Calculations on Al2 Co1 Fe3 O8 [P222$_{1}$] with r2SCAN+U yield a size of the bipolar splitting of 0.62 eV. With DFT (r2SCAN), we obtain for manganese thiochromite [C2/m] a size of the bipolar splitting of 0.00 eV. Calculations on F23 Mn12 [Pmm2] with r2SCAN+U+rVV10 yield a size of the bipolar splitting of 0.00 eV. With DFT (r2SCAN), we obtain for Co1 Cu1 F6 Na2 [P$\bar{1}$] a size of the bipolar splitting of 0.00 eV.